DFT results

At the r²SCAN level, Ga2RhRu [Fm-3m] shows a mean Bader atomic volume of ruthenium of 16.2 Å^3, a mean Bader atomic volume of rhodium of 16.1 Å^3 and a mean Bader atomic volume of gallium of 10.7 Å^3.
According to r²SCAN, AgF6PdTl [P42nm] has a mean Bader atomic volume of thallium of 27.6 Å^3, a mean Bader atomic volume of silver of 20.8 Å^3, a mean Bader atomic volume of palladium of 10.9 Å^3 and a mean Bader atomic volume of fluorine of 15.4 Å^3.
At the r²SCAN level, H8Li6Ru [Fm-3m] shows a mean Bader atomic volume of lithium of 3.4 Å^3, a mean Bader atomic volume of ruthenium of 17.9 Å^3 and a mean Bader atomic volume of hydrogen of 10.9 Å^3.
At the r²SCAN level, S2Sc2Se [Immm] shows a mean Bader atomic volume of scandium of 10.3 Å^3, a mean Bader atomic volume of selenium of 35.8 Å^3 and a mean Bader atomic volume of sulfur of 28.9 Å^3.
According to r²SCAN, CuSc8Se3 [Pm] has a mean Bader atomic volume of scandium of 16.0 Å^3, a mean Bader atomic volume of copper of 30.9 Å^3 and a mean Bader atomic volume of selenium of 28.9 Å^3.
At the r²SCAN level, Ca5Pt2In [I4/mcm] shows a mean Bader atomic volume of calcium of 16.3 Å^3, a mean Bader atomic volume of platinum of 38.3 Å^3 and a mean Bader atomic volume of indium of 63.5 Å^3.
According to r2SCAN+rVV10, HgPuRbTe3 [P21/m] has a mean Bader atomic volume of rubidium of 29.6 Å^3, a mean Bader atomic volume of mercury of 26.6 Å^3, a mean Bader atomic volume of plutonium of 23.2 Å^3 and a mean Bader atomic volume of tellurium of 46.2 Å^3.
At the r²SCAN level, OsSm3 [Pnma] shows a mean Bader atomic volume of samarium of 25.7 Å^3 and a mean Bader atomic volume of osmium of 36.0 Å^3.